Calculated properties

compound & case & functional & remark & specific surface energy (mean of both faces, relative to the crystal and free NH3 at 0 K) [J/m2] & ΔE vs. bulk m-phase (P21/c) and free NH3 at 0 K [meV per cation] & energy of the parent bulk crystal relative to the bulk monoclinic (P21/c) phase [meV per cation] & mean NH3 uptake energy per molecule, relative to the adsorbate-free film (negative if downhill) [eV] \\
\hline
a free-standing (001) film of 6 cation layers cut from monoclinic (P21/c) Hf0.5Zr0.5O2 & Hf and Zr in alternate planes, with 1 NH3 taken up on each face per 27 Å² cell & LDA on r²SCAN+rVV10 geometries & not checked against measurements & 0.7 & 189.8 & 0.3 & -2.027 \\